Computed values

bare Mo(110), reaction Si(NCO)4 → Si(NCO)3* + NCO* at a full inhibitor layer of aniline (bound by aniline → C6H6N* + ½ H2; 2.6 per nm²), 1.54 nm² cell
functional: rev-vdW-DF2//r2SCAN+rVV10
remark: not checked against measurements; an unconfirmed saddle
apparent barrier (transition state vs. separated reactants): 1.13 eV
reaction barrier from the adsorbed state: 1.78 eV
increase in TS energy caused by the inhibitor, relative to the uninhibited surface, each at its best site: 4.87 eV

bare TiN(100) slab, reaction [C5H4N]* + Mo(cht)(CO)3 → [C5H4N]Mo(cht)(CO)2* + CO (Mo(cht)(CO)3 = tricarbonyl(cycloheptatriene)molybdenum) at a full inhibitor layer of pyridine (bound by pyridine → C5H4N* + ½ H2; 4.5 per nm²), in-plane cell area 1.78 nm²
functional: r2SCAN+rVV10
remark: not checked against measurements; from a constrained structure, not a true saddle
apparent barrier (transition state vs. separated reactants): 5.05 eV

amorphous SiO2 surface with an OH density of 4.1 nm⁻², reaction O-H* + MoCl5 → O-MoCl4* + HCl at a full inhibitor layer of octylphosphonic acid (bound by OctPO3H2 + OH* → PC8H18O3* + H2O; 4.1 per nm²), less one molecule per cell,, in-plane cell area 1.45 nm²
functional: rev-vdW-DF2//r2SCAN+rVV10
remark: not checked against measurements; an unconfirmed saddle; one patch of a glass that a learned potential made; the reference layer relaxed to a lower form; the slab has a lower form
apparent barrier (transition state vs. separated reactants): 0.61 eV
reaction barrier from the adsorbed state: 1.36 eV
increase in TS energy caused by the inhibitor, relative to the uninhibited surface, each at its best site: 0.92 eV

pristine Ru(0001), reaction [C3H5O]* + HfCl4 → Cl* + [C3H5O]HfCl3* at a full inhibitor layer of acetone (bound by acetone → C3H5O* + ½ H2; 4.4 per nm²), in-plane cell area 1.57 nm²
functional: rev-vdW-DF2//r2SCAN+rVV10
remark: not checked against measurements; from a constrained structure, not a true saddle; the top may be a constrained point on the way into the layer
apparent barrier (transition state vs. separated reactants): -0.14 eV

bare W(110), reaction Hf(NMe2)4 → C8H23HfN4* + H* (by C-H scission; Hf(NMe2)4 = tetrakis(dimethylamido)hafnium) at a full inhibitor layer of aniline (bound by aniline → C6H6N* + ½ H2; 2.7 per nm²), less one molecule per cell,, 1.48 nm² cell
functional: optB88-vdW//r2SCAN+rVV10
remark: not checked against measurements
apparent barrier (transition state vs. separated reactants): -0.35 eV
reaction barrier from the adsorbed state: 0.82 eV
increase in TS energy caused by the inhibitor, relative to the uninhibited surface, each at its best site: 2.57 eV
reaction energy to the adsorbed products, relative to the separated reactants: -1.48 eV

HfO2(-111) (monoclinic, hydroxylated, terminal OH 2.3/nm², bridging OH 2.3/nm²), reaction O-H* + HfCl4 → O-HfCl3* + HCl at a full inhibitor layer of butanethiol (bound by BuSH + OH* → C4H9S* + H2O; 3.8 per nm²), less one molecule per cell,, in-plane cell area 1.31 nm²
functional: optB88-vdW//r2SCAN+rVV10
remark: not checked against measurements; from a constrained structure, not a true saddle
apparent barrier (transition state vs. separated reactants): -1.20 eV
reaction barrier from the adsorbed state: 0.65 eV
increase in TS energy caused by the inhibitor, relative to the uninhibited surface, each at its best site: 0.96 eV

bare Cu(111), reaction Ru(tmm)(CO)3 → Ru(tmm)(CO)2* + CO* (Ru(tmm)(CO)3 = tricarbonyl(trimethylenemethane)ruthenium) at a full inhibitor layer of imidazole (bound by imidazole → C3H3N2* + ½ H2; 6.1 per nm²), 1.48 nm² cell
functional: r2SCAN+rVV10
remark: not checked against measurements; a higher saddle may lie on the way; a surface atom is drawn up, over an unknown barrier; from a constrained structure, not a true saddle
apparent barrier (transition state vs. separated reactants): 2.36 eV
reaction barrier from the adsorbed state: 2.81 eV
increase in TS energy caused by the inhibitor, relative to the uninhibited surface, each at its best site: 2.98 eV

Ge(100)-(2×1), with one H on each dimer atom, reaction MoOCl4 → MoOCl3* + Cl*, 1.28 nm² cell
functional: rev-vdW-DF2//r2SCAN+rVV10
remark: r2SCAN+rVV10 missed its lab check on barriers; the saddle may be that of another motion
apparent barrier (transition state vs. separated reactants): -0.04 eV

amorphous Al2O3 with 7.2 OH per nm², reaction O-H* + MoO2Cl2 → O-MoO2Cl* + HCl at a full inhibitor layer of butylsilane (bound by SiH3(nBu) + H* → SiC4H11* + H2; 2.7 per nm²), 1.11 nm² cell
functional: ωB97M-V//r2SCAN+rVV10
remark: not checked against measurements; one patch of a glass that a learned potential made; the slab has a lower form
apparent barrier (transition state vs. separated reactants): -0.37 eV
reaction barrier from the adsorbed state: 0.46 eV
reaction energy to the adsorbed products, relative to the separated reactants: -0.79 eV
overall energy change of reaction from isolated reactants to isolated products: -0.34 eV

bare NiAl(110), reaction Ru(tmm)(CO)3 → Ru(tmm)(CO)2* + CO* (Ru(tmm)(CO)3 = tricarbonyl(trimethylenemethane)ruthenium), 0.92 nm² cell
functional: RPBE//r2SCAN+rVV10
remark: r2SCAN+rVV10 missed its lab check on barriers; a higher saddle may lie on the way; a lower path may exist
apparent barrier (transition state vs. separated reactants): 1.44 eV

uncovered cubic TaN(100) in a distorted form, reaction [C2H6N]* + HfCl4 → Cl* + [C2H6N]HfCl3 at a full inhibitor layer of bis(dimethylamino)dimethylsilane (bound by SiMe2(NMe2)2 → SiC4H12N* + C2H6N*; 1.3 per nm²), in-plane cell area 1.54 nm²
functional: rev-vdW-DF2//r2SCAN+rVV10
remark: not checked against measurements; from a constrained structure, not a true saddle; its electronic state is in doubt; the ideal slab's distortion is peculiar to this cell; the true top may be higher
apparent barrier (transition state vs. separated reactants): -0.18 eV
reaction barrier from the adsorbed state: 1.13 eV

pristine Rh(111), reaction Ru(tmm)(CO)3 → C7H5O3Ru* + H* (by C-H scission; Ru(tmm)(CO)3 = tricarbonyl(trimethylenemethane)ruthenium) at a full inhibitor layer of (dimethylamino)trimethylsilane (bound by SiMe3(NMe2) → SiC5H14N* + ½ H2; 2.0 per nm²), less one molecule per cell,, in-plane cell area 0.99 nm²
functional: r2SCAN+rVV10
remark: not checked against measurements; r2SCAN+rVV10's magnetism here may be an artefact
apparent barrier (transition state vs. separated reactants): -2.91 eV
increase in TS energy caused by the inhibitor, relative to the uninhibited surface, each at its best site: 0.61 eV
reaction energy to the adsorbed products, relative to the separated reactants: -3.53 eV

hydroxylated wurtzite ZnO(0001) (5.6 bridging OH/nm²), reaction O-H* + Hf(NMe2)4 → O-Hf(NMe2)3* + HNMe2 (Hf(NMe2)4 = tetrakis(dimethylamido)hafnium) at a full inhibitor layer of aniline (bound by aniline + OH* → C6H6N* + H2O; 4.9 per nm²), in-plane cell area 1.44 nm²
functional: HSE06-D3(BJ)//r2SCAN+rVV10
remark: not checked against measurements; from a constrained structure, not a true saddle; its electronic state is in doubt; the polar slab has an unscreened field
apparent barrier (transition state vs. separated reactants): 6.45 eV
reaction barrier from the adsorbed state: 7.16 eV
increase in TS energy caused by the inhibitor, relative to the uninhibited surface, each at its best site: 9.52 eV

bare Si-Co-Si-terminated CoSi2(111) surface, reaction MoF6 → MoF5* + F*, in-plane cell area 1.10 nm²
functional: RPBE//r2SCAN+rVV10
remark: r2SCAN+rVV10 missed its lab check on barriers; a higher saddle may lie on the way; a lower path may exist; a structure isn't fully relaxed; other bonds change too; the saddle covers only part of the step; the saddle may be that of another motion
apparent barrier (transition state vs. separated reactants): -0.54 eV